Calculated properties

formula	case	theory	remark	result
(2×1)-reconstructed Si(100) surface with each dimer atom capped by a single H	etch step (*O)(*Si)(*SiH)SiH + H2O2(g) → (*Si)(*SiH)SiH(OH) + *OOH (H2O2 breaking the Si-O back bond; O inserted in one of its back bonds), 1.18 nm² surface cell	HSE06-D3(BJ)//r2SCAN+rVV10	its k-points omit Γ, so the gap may be too wide	theoretical E_g of the thin slab before reaction, surface states included 2.29 eV; energy of the highest occupied state of the initial slab, referenced to vacuum -5.59 eV; slab LUMO energy vs. vacuum before the reaction step -3.31 eV; theoretical band gap E_g of the thin slab after reaction (surface states included, any gas-phase product removed) 2.30 eV; E_HOMO − E_vac of the slab (after the step, any gaseous product desorbed) -5.22 eV; vacuum-aligned lowest unoccupied level of the product slab, free of gaseous products -2.92 eV
amorphous Si3N4 functionalized with NH2 (4.3/nm²) and NH (4.3/nm²)	etch step (*N)3Si(NH2) + HF(g) + HF(g) → (*N)3SiF + HF(g) + NH3(g) (HF replacing NH2, with a second HF as the proton's relay), reacting Si initially has N nearest neighbors at 1.72, 1.75, 1.77 and 1.77 Å and loses its bond to the one at 1.72 Å, 1.16 nm² cell	HSE06-D3(BJ)//r2SCAN+rVV10	one patch of a glass that a learned potential made; one site of one small amorphous model; the saddle covers only a later part of the step; the surface is metastable, as it has a lower form	theoretical gap between the highest occupied and lowest unoccupied levels of the thin slab at the TS, including surface states 4.37 eV
fluorinated β-Ga2O3(010), with 2.9 terminal F and 8.7 bridging F per nm²	etch step *GaF3 + HF(g) → *GaF3-F + H (on 1 O) (HF splitting its H-F bond), 1.37 nm² surface cell	r2SCAN+rVV10	the surface is metastable, as it has a lower form	theoretical E_g of the thin slab before reaction, surface states included 3.27 eV; theoretical gap between the highest occupied and lowest unoccupied levels of the thin slab at the TS, including surface states 3.32 eV; theoretical HOMO–LUMO gap of the thin slab with the reaction products adsorbed, including surface states 3.32 eV
otherwise passivated Si(001)-(2×1):H surface	reaction F* + H* → HF(g) (recombinative desorption) at the two atoms of one dimer (Si-F and Ge-H), 2.36 nm² supercell	HSE06-D3(BJ)//r2SCAN+rVV10	its k-points omit Γ, so the gap may be too wide	theoretical thin-slab E_g including surface states prior to reaction 2.40 eV; energy of the slab's highest occupied state with respect to vacuum prior to reaction -5.72 eV; energy of the slab's lowest unoccupied state relative to the vacuum level before reaction -3.32 eV; theoretical gap between the highest occupied and lowest unoccupied levels of the thin slab at the transition state (surface states included) 2.24 eV; theoretical band gap of the thin slab after the reaction step (surface states included, any gas-phase product removed) 1.62 eV; energy of the slab's highest occupied state with respect to vacuum after reaction and desorption of any gaseous byproduct -5.46 eV
otherwise H-terminated 4H-SiC(0001)	reaction CH3* + H* → CH4(g) (recombinative desorption) at two neighbouring top atoms (Si-CH3 and Si-H), 0.98 nm² supercell	r2SCAN+rVV10	its k-points omit Γ, so the gap may be too wide	theoretical thin-slab E_g including surface states prior to reaction 3.15 eV; theoretical gap between the highest occupied and lowest unoccupied levels of the thin slab at the transition state (surface states included) 1.83 eV; theoretical band gap of the thin slab after the reaction step (surface states included, any gas-phase product removed) 1.65 eV
α-cristobalite SiO2(101) with 4.9 single silanols per nm²	reaction O-WF5* + H → O-WF4* + HF (ligand's removal by a hydrogen atom; following O-H* + WF6 → O-WF5* + HF; the grafted W is bonded to one O of the surface), 1.63 nm² cell	HSE06-D3(BJ)//r2SCAN+rVV10	-	theoretical thin-slab E_g including surface states prior to reaction 4.50 eV; energy of the slab's highest occupied state with respect to vacuum prior to reaction -9.40 eV; energy of the slab's lowest unoccupied state relative to the vacuum level before reaction -4.90 eV; theoretical gap between the highest occupied and lowest unoccupied levels of the thin slab at the transition state (surface states included) 1.83 eV; theoretical band gap of the thin slab after the reaction step (surface states included, any gas-phase product removed) 2.40 eV; energy of the slab's highest occupied state with respect to vacuum after reaction and desorption of any gaseous byproduct -6.46 eV
bare MgO(100) slab	etch step PF3(g) → F (on 2 Mg) + PF2 (on 2 Mg and 1 O) (PF3 breaking its P-F bond), 1.41 nm² surface cell	r2SCAN+rVV10	-	theoretical E_g of the thin slab before reaction, surface states included 4.07 eV
H:Si(110) surface	neutral In atom on Si's site, 1.25 nm² supercell	HSE06-D3(BJ)//r2SCAN+rVV10	its k-points omit Γ, so the gap may be too wide	theoretical gap of the thin slab with its surface states (with In in the top atomic layer, without that site's H) 1.85 eV; highest occupied level of the slab (with In in the top atomic layer, without that site's H, relative to vacuum) -5.12 eV; lowest unoccupied level of the slab (with In in the top atomic layer, without that site's H, relative to vacuum) -3.27 eV
amorphous Si2N2O with 1.7 × 10¹⁴ NH2/cm², 3.4 × 10¹⁴ OH/cm² and 3.4 × 10¹⁴ NH/cm²	etch step (*NH)2(*O)Si(OH) + HF(g) + NH3(g) → (*NH)2(*O)SiF + H2O(g) + NH3(g) (HF replacing OH, with NH3 as the proton's relay), Si site with initial bond lengths Si-O 1.62, 1.66 Å and Si-N 1.70, 1.73 Å, breaking the 1.62 Å bond, 1.18 nm² cell	HSE06-D3(BJ)//r2SCAN+rVV10	its edge-sharing tetrahedra may be unusually reactive; one patch of a glass that a learned potential made; one site of one small amorphous model; the surface is metastable, as it has a lower form	theoretical band gap E_g of the thin slab after reaction (surface states included, any gas-phase product removed) 5.19 eV; E_HOMO − E_vac of the slab (after the step, any gaseous product desorbed) -6.20 eV; vacuum-aligned lowest unoccupied level of the product slab, free of gaseous products -1.01 eV
bare AlN(10-10) slab	etch step CHF3(g) → CF2 (near the surface, with no covalent bond to it) + F (on 1 Al) + H (on 1 N) (CHF3 breaking its C-F bond), 0.93 nm² surface cell	HSE06-D3(BJ)//r2SCAN+rVV10	-	theoretical E_g of the thin slab before reaction, surface states included 3.89 eV; energy of the highest occupied state of the initial slab, referenced to vacuum -6.34 eV; slab LUMO energy vs. vacuum before the reaction step -2.45 eV; theoretical gap between the highest occupied and lowest unoccupied levels of the thin slab at the TS, including surface states 3.92 eV; theoretical HOMO–LUMO gap of the thin slab with the reaction products adsorbed, including surface states 3.84 eV
(111) surface of germanium with every outermost atom terminated by a single hydrogen atom	etch step (*Ge)3GeF + H2O(g) → (*Ge)2GeF(OH) + *GeH (H2O breaking the Ge-Ge back bond), 1.25 nm² surface cell	r2SCAN+rVV10	its k-points omit Γ, so the gap may be too wide	theoretical E_g of the thin slab before reaction, surface states included 1.48 eV; theoretical gap between the highest occupied and lowest unoccupied levels of the thin slab at the TS, including surface states 1.45 eV; theoretical HOMO–LUMO gap of the thin slab with the reaction products adsorbed, including surface states 1.55 eV
fluorinated monoclinic ZrO2(-111), with 18.0 F per nm²	etch step *ZrF4 + HCl(g) → *ZrF4-Cl + H (on 1 O) (HCl splitting its H-Cl bond), at a site with one Zr that starts bonded to O at 1.97, O at 1.99, O at 2.24, F at 2.02, F at 2.07, F at 2.16 and F at 2.36 Å, 1.33 nm² cell	HSE06-D3(BJ)//r2SCAN+rVV10	the saddle may be that of another motion; the surface is metastable, as it has a lower form	theoretical gap between the highest occupied and lowest unoccupied levels of the thin slab at the TS, including surface states 4.61 eV
pristine (110) facet of GaP	reaction Ga(CH3)3(g) → Ga(CH3)2* + CH3* (dissociative adsorption; Ga(CH3)2 goes to the P atom and CH3 to the Ga atom) at two bonded surface atoms (bare Ga and bare P), 1.25 nm² supercell	HSE06-D3(BJ)//r2SCAN+rVV10	its k-points omit Γ, so the gap may be too wide	theoretical thin-slab E_g including surface states prior to reaction 2.34 eV; energy of the slab's highest occupied state with respect to vacuum prior to reaction -6.03 eV; energy of the slab's lowest unoccupied state relative to the vacuum level before reaction -3.69 eV; theoretical HOMO–LUMO gap of the thin slab with adsorbed reaction products (including surface states) 2.34 eV